First-principles data

the surface step CpIr(cod)* + O* → CpIr(cyclo[CH2CH2CHCHCH2CHCHCH])* + OH* on the Ir(100) surface (cod: 1,5-cyclooctadiene) was studied in RPBE//rev-vdW-DF2 (remark: this method puts whole depositions too far uphill; an adsorbate's ring lies on the surface, and has nearly left its metal), where its ΔE of reaction with adsorbates at infinite separation equals -1.72 eV.
Within ωB97X-D3(BJ), the association complex formed by YCl3 and Zn(C2H5)2 in the gas phase before they exchange ligands to yield Y(C2H5)Cl2 and Zn(C2H5)Cl (singlet spin state) is found to have a d(Zn–Cl) for the bond formed by the reaction of 2.68 Å and a Zn-Cl Mayer bond order (bond formed by the reaction) of 0.23.
The point defect Vac_Be in wurtzite beryllium oxide in P63mc (M_tot = 2 μ_B at q = 0, M_tot = 1 μ_B at q = -1) was studied in DD-r²SCAN (remark: such barriers missed their lab check, and real ones can be far lower), where its hole capture barrier from Marcus theory (initial charge state -1) equals 0.41 eV.
The etch step (*O)Si(OH)3 + H2O(g) → *OH + Si(OH)4(g) (H2O breaking the last Si-O back bond, with a neighbouring group of the surface as the proton's relay; once the site has reacted with 1 H2O) on amorphous SiO2 with a surface OH concentration of 4.1 × 10¹⁴ cm⁻² (at one SiO₄ unit with initial-state Si–O distances of 1.61, 1.62, 1.63 and 1.64 Å, lateral cell area 1.45 nm²) was studied in transition-state theory on ωB97M-V//r²SCAN+rVV10 with a CCSD(T) cluster correction (remark: r2SCAN+rVV10 missed its lab check on barriers; a higher saddle may lie on the way; one patch of a glass that a learned potential made; one site of one small amorphous model; the surface is metastable, as it has a lower form), where its lg(k/s⁻¹) at 25 °C, reactant already adsorbed equals -12.4, its lg(k/s⁻¹) at 250 °C, reactant already adsorbed equals -2.0 and its lg(k/s⁻¹) at 600 °C, reactant already adsorbed equals 3.5.
The N_i-N_i complex in w-aluminum nitride (charge +1, spin 1/2, about C1 symmetry, nucleus: Al with 5 N at 1.78 to 2.28 Å, 2.28 Å from the atom with the most spin) was studied in r²SCAN on HSE06 geometries, where its ²⁷Al nuclear quadrupole coupling constant (NQCC) equals -17.7 MHz and its spin density integrated over the atom's Voronoi cell equals 0.007 electrons.
Mg on Hf's site next to Y on Hf's site in monoclinic HfO2 in P21/c (charge 0, spin 1/2, about C1 symmetry, nucleus: Mg with 6 O at 1.98 to 2.30 Å, part of the defect, 2.3 Å from the atom with the most spin) was studied in r²SCAN on HSE06 geometries (remark: the isotropic part lacks core polarization), where its ²⁵Mg Fermi contact term a_iso equals 0.65 MHz and its axial component b of the ²⁵Mg hyperfine tensor (A∥ = A_iso + 2b) equals -0.24 MHz.
Vacancy-mediated migration of calcium in titanium disilicide in Cmcm (substituting for Si, with an Si vacancy partner, cell setting a < c < b, rich conditions bounded by the elemental phases or by spontaneous vacancy formation, other compounds neglected) was studied in DFT-r2SCAN (remark: this method missed its lab check; diffusion in real samples may be far faster), where its Q with thermal equilibrium vacancies (Ti-rich limit) equals 0.49 eV and its Q with thermal equilibrium vacancies (Si-rich limit) equals 1.20 eV.
Within DFT-r2SCAN, the Ga_Zr-Hf_Zr complex in baddeleyite (zirconia) (charge state -1) (remark: such values missed their lab check) is found to have an initial-state chemical shift of the oxygen 1s binding energy for one atom 3.0 Å from the centre of the defect, referenced to the perfect lattice of -0.14 eV, an initial-state chemical shift of the oxygen 1s binding energy for one atom 3.1 Å from the centre of the defect, referenced to the perfect lattice of -0.36 eV, an O 1s binding energy shift from the defect-free crystal in the initial-state approximation, for one atom 3.3 Å from the defect centre (lower value of 2 site types at this distance) of -0.25 eV, an O 1s BE shift vs. defect-free bulk in the initial-state approximation (single atom 3.3 Å from the defect centre, higher-valued of 2 environments at this distance) of -0.14 eV, an initial-state chemical shift of the oxygen 1s binding energy for one atom 3.7 Å from the centre of the defect, referenced to the perfect lattice of -0.16 eV and an initial-state chemical shift of the oxygen 1s binding energy for one atom 4.2 Å from the centre of the defect, referenced to the perfect lattice of -0.73 eV.
Within harmonic transition-state theory on optB88-vdW//rev-vdW-DF2, the reaction Ni(tmeda)Cl* + AlH(CH3)2Cl* → Ni(tmeda)(CH3)Cl* + AlH(CH3)Cl* on Al-terminated NiAl(100) (tmeda: tetramethylethylenediamine) (remark: the same calculation in rev-vdW-DF2 missed its lab check on barriers; a bond is so stretched that an adsorbate may be little more than its pieces; only an estimate, as no saddle converged) is found to have a base-10 logarithm of the per-site forward rate constant in s⁻¹ at 200 °C and unit coverages of 3.1, a base-10 logarithm of the per-site forward rate constant in s⁻¹ at 300 °C and unit coverages of 4.7, a base-10 logarithm of the per-site forward rate constant in s⁻¹ at 400 °C and unit coverages of 5.9 and a log10 of the reverse rate constant in s⁻¹ at 300 °C, per site at unit coverages of 9.1.
Within PBEsol (partly with r²SCAN force constants) + T-matrix, the point defect Cr_Ga in zinc-blende gallium phosphide (-1 charge state with 4 unpaired e⁻) (remark: not checked against measurements; the defect's scattering is probably a little low; a charged defect's resonance can depend on the cell's size; leaves out scattering by the defect's spin or reorientation; rough, as its electronic state depends on the k-points; sensitive to a small gap between the defect's levels) is found to have a ν_res, lowest resonant scattering frequency of phonons, sharp or broad, from phase shifts of 0.97 THz.
Within binary-encounter-Bethe (BEB) theory on Hartree-Fock orbitals with an ωB97M-V threshold, gaseous Ga(O2CH)3 (name: tris(formato)gallium) (remark: not checked against measurements) is found to have a total electron-impact ionization cross section Q_ion(12 eV) of 0.0639 Å² and a total electron-impact ionization cross section Q_ion(15 eV) of 0.834 Å².
Within r²SCAN molecular dynamics, the recoil ejection of S from the surface of initially adsorbate-free Mo(110) slab with S added at an areal density of 3.6 nm⁻² (outward normal impulse on an outermost sulfur atom bound to the surface via 4 molybdenum neighbors, recoil energy 7.057 eV, one trajectory in a 0.84 nm² simulation cell at 0 K) is found to have a local magnetic moment in the atomic spheres of the S at 8.44 fs of 0.00 Bohr magnetons, a local magnetic moment in the atomic spheres of the S at 18.48 fs of 0.00 Bohr magnetons, a local magnetic moment in the atomic spheres of the S at 31.91 fs of 0.00 Bohr magnetons, a local magnetic moment in the atomic spheres of the S at 47.54 fs of 0.79 Bohr magnetons, a local magnetic moment in the atomic spheres of the S at 71.92 fs of 0.94 Bohr magnetons and a local magnetic moment in the atomic spheres of the S at 101.64 fs of 0.99 Bohr magnetons.